A Ga_{As}-Zn_{Ga} pair in ZB gallium(III) arsenide (charge -1, atom: As with 1 Zn at 2.39 Å and 3 Ga at 2.44 to 2.46 Å, 2.4 Å from the defect) was studied in r2SCAN ΔSCF (remark: such values missed their lab check; one k-point can split like atoms by about 0.3 eV), where its As 3d core-level shift relative to the perfect crystal equals -0.34 eV, its initial-state As 3d binding-energy shift with respect to the pristine crystal equals -0.34 eV and its core-hole screening component of the arsenic 3d XPS chemical shift vs. the defect-free crystal equals 0.00 eV.